Calculated properties

The reaction F* + aniline → NHPh* + HF on a-SiO2 (F coverage: 4.1 nm⁻²) (surface cell area 1.45 nm², p = 10 Pa) was studied in transition-state theory on HSE06-D3(BJ)//r²SCAN+rVV10 (remark: r2SCAN+rVV10 missed its lab check on sticking probabilities; one patch of a glass that a learned potential made; the slab has a lower form), where its base-10 logarithm of the per-site net rate in s⁻¹ at 150 °C, assuming no competing reactions equals -9.4, its base-10 logarithm of the per-site net rate in s⁻¹ at 250 °C, assuming no competing reactions equals -7.9, its base-10 logarithm of the per-site net rate in s⁻¹ at 350 °C, assuming no competing reactions equals -6.8 and its base-10 logarithm of the per-site net rate in s⁻¹ at 450 °C, assuming no competing reactions equals -6.0.